Q: What does the study of a magnetic slab (r2SCAN) give for vanadium(II) oxide (space group #221) (face: (1 0 0))?
A: The surface moment enhancement Δm of the element with the largest magnetic moment is 0.47 μ_B.